Simulation summary

compound	symmetry	system	theory	remark	result
Pt₂GeSi	Cm	-	DFT (PBEsol)	doubtful	mean Fermi velocity 10.49 10⁵ m/s
TiSiTa2C4	P2/m	-	DFT (PBEsol)	-	volume 10.1 Å³/atom
Sc₂ZrO	Cmmm	-	r²SCAN+rVV10	-	calculated band gap 0.00 eV
Ca2LaTaO6	R-3	-	optB88-vdW	doubtful: it includes the strain energy of another functional's geometry	energy of formation -3.49 eV/atom
Ru2Ni3	C2/m	-	PBEsol+DMFT	-	largest lasting moment of a d shell in the paramagnet 0.298 μB; largest instantaneous moment of a d shell 1.581 μB; mass enhancement of the quasiparticles 1.764
Ba3Sr3Te2Se4	C2	-	DFT (PBEsol)	-	calculated smallest direct gap 1.895 eV
Ga3PAsSb	Cm	-	DFT (PBEsol)	-	hole mass (harmonic mean over directions) 0.073 m_e; shear modulus (Hill average) 41.04 GPa; Young's modulus (Hill average) 102.1 GPa; Poisson's ratio (Hill average) 0.244; Vickers hardness (empirical estimate) 6.196 GPa
Zn₅NiO₆	C2/m	-	OFR2	-	net moment 0.17 μB/atom
TiSiC₂	P-4m2	+2.4% uniaxial strain along [100], other dimensions held	r2SCAN meta-GGA	-	energy relative to the unstrained cell 7.367 meV/atom; uniaxial stress, positive in tension 8.288 GPa
MgHfIrTl	F-43m	-	TM	-	volume 17.8 Å³/atom
SrCuPb	P6₃/mmc	-	HSE06 hybrid DFT	doubtful: it relaxed to a cell whose proportions differ from the given one's by over 8%	volume 28.4 Å³/atom
Ti₂SiN	P6₃/mmc	-	PET-MAD-S 1.6 (machine-learned potential)	-	bulk modulus 168 GPa